{"compound": "Ca4RuN4", "space_group": "P-1", "method": "TASK", "theoretical band gap [eV]": 0.19}
{"compound": "InGeO3", "space_group": "P-31m", "method": "HSE06+D3(BJ)", "theoretical band gap [eV]": 2.84}
{"compound": "Cu2GeS2Se", "space_group": "Imm2", "system": "under biaxial strain of -0.5% in the (001) plane", "method": "HISS", "remark": "doubtful", "theoretical band gap [eV]": 1.28}
{"compound": "InGaS2", "space_group": "C2", "method": "HSE06", "theoretical band gap [eV]": 1.30}
{"compound": "BaSrTe2", "space_group": "P4/mmm", "method": "PBEsol", "theoretical band gap [eV]": 1.49}
{"compound": "NiAu2In", "space_group": "P4/mmm", "method": "MS0", "theoretical band gap [eV]": 0.00}
{"compound": "Hf3SSe4Te", "space_group": "P3m1", "system": "+1% uniaxial strain along [11-20]", "method": "rVV10", "theoretical band gap [eV]": 0.00}
{"compound": "Mg4ZnS4Se", "space_group": "R3m", "method": "LDA", "theoretical band gap [eV]": 2.36}